Calculated properties

compound	case	theory	remark	adsorbate formation energy, averaged over all adsorbates at 11.5/nm², with respect to CH4(g), H2O(g) and H2(g) [eV]	adsorbate formation energy, averaged over all adsorbates at 12.9/nm², with respect to CH4(g), H2O(g) and H2(g) [eV]
an adlayer of CH3O on Al-terminated Al3Ta(110)	1.4 nm² cell	rev-vdW-DF2	not checked against measurements; the surface itself rearranges; may be far too high, as forms that rebuild the surface were set aside	0.00	0.15